Simulation summary

HSE06 on r2SCAN geometries run on low-density a-InGaZnO₄ model with ρ = 5.53 g·cm⁻³, In atom (bonded to 6 O; 3.57 Å from the defect) at interstitial H (charge +1; as a hydroxyl; nearest metals Ga at 2.4 Å, Ga at 2.5 Å, In at 2.7 Å, Ga at 2.8 Å and In at 3.5 Å) (remark: such values missed their lab check, which had only other elements; a learned potential made the glass) finished: quadrupole coupling C_Q of ¹¹⁵In = 209 MHz